Computed values

| Crystal | Theory | Remark | Result |
|---|---|---|---|
| NbGa3/diamond(001) stack | DFT (r2SCAN) | - | energy per unit interface area 4.36 J m⁻² |
| Ca3WO6(10-1)/Sb2Se3(100) | r²SCAN+rVV10 with HSE06 band edges | - | valence band lineup (Ca3WO6 measured from Sb2Se3) -2.29 eV; conduction band lineup (Ca3WO6 measured from Sb2Se3) 0.98 eV |
| InP(110)/CuAlSe2(101) interface | r²SCAN+rVV10 | - | interface separation energy 0.87 J m⁻²; shortest nearest-neighbour distance across the interface 2.17 Å; interface dipole potential -0.11 eV |
| tetragonal BaTiO3(110)/SnO2(100) | r²SCAN+rVV10 with HSE06 band edges | - | valence band lineup (BaTiO3 measured from SnO2) 0.58 eV; conduction band lineup (BaTiO3 measured from SnO2) 1.01 eV |
| Bi(0001)/Co2Si-structured Ni2Si(101) | r²SCAN+rVV10 | - | work of interfacial separation per unit area 1.46 J m⁻²; effective work of adhesion min(W_sep, 2γ_metal) 0.62 J m⁻²; contact angle 0 degrees; interface spacing 1.79 Å |
| CoSn2/GaP(110) stack | r²SCAN with HSE06 band edges | this method failed its lab check | ΦBn 1.27 eV; ΦBp 0.97 eV |
| AlSb(110)/HfS2(0001) | r²SCAN+rVV10 with HSE06 band edges | - | valence band lineup (AlSb measured from HfS2) 1.47 eV; conduction band lineup (AlSb measured from HfS2) 1.18 eV |
| junction between Ga0.125In0.875Sb and Al0.125In0.875Sb, strained to InSb (001) | HSE06 + spin-orbit coupling | a layer has next to no gap | conduction band lineup (Al0.125In0.875Sb measured from Ga0.125In0.875Sb) 0.197 eV; valence band lineup (Ga0.125In0.875Sb measured from Al0.125In0.875Sb) 0.061 eV; computed Eg(In0.875Ga0.125Sb) -0.024 eV; computed Eg(In0.875Al0.125Sb) 0.234 eV |
| Bi(0001)/Zn(0001) interface | r²SCAN+rVV10 | - | interface separation energy 0.58 J m⁻²; shortest nearest-neighbour distance across the interface 2.92 Å; Φ(Bi) − Φ(Zn) -0.11 eV |
| AlGaN2(010) [wurtzite (10-10)]/YPO4(110) | r²SCAN+rVV10 with HSE06 band edges | - | valence band lineup (AlGaN2 measured from YPO4) 2.24 eV; conduction band lineup (AlGaN2 measured from YPO4) -1.24 eV |
| BaMg2As2(0001)/La2TiO5(001) interface | r²SCAN+rVV10 | - | interface separation energy 1.48 J m⁻²; shortest nearest-neighbour distance across the interface 1.97 Å; interface dipole potential 1.29 eV |
| amorphous ZrO2 on Ga2AsP | dielectric-dependent PBE0 | a learned potential made the glass; this method failed its lab check | computed electronic band gap of the insulating layer 5.448 eV |
| TaSi2(0001)/Cu2SnTe3(101) interface | r²SCAN+rVV10 | - | interface separation energy 1.92 J m⁻²; shortest nearest-neighbour distance across the interface 2.25 Å; Φ(TaSi2) − Φ(Cu2SnTe3) -0.06 eV |
| crystalline ZrAlN2 on amorphous ZrO2 | r²SCAN with HSE06 band edges | a learned potential made the glass; doubtful | ΦBp 4.344 eV |
| W2C(010)/ferroelectric orthorhombic ZrO2(110) interface | r²SCAN+rVV10 | this method failed a lab check: work of separation | interface separation energy 2.85 J m⁻² |
| Li/InAlAs2(001) stack | DFT (r2SCAN) | - | energy per unit interface area -2.60 J m⁻² |